Simulation summary

* Br₂Cl₂Cs₂InK (P2/m, #10): PET-OMAD-S (machine-learned potential) (remark: doubtful: the cell and its end members may not have kept one structure) energy of mixing from Cs2KInBr4 and Cs2KInCl4 in the P2/m structure 10.04 meV/atom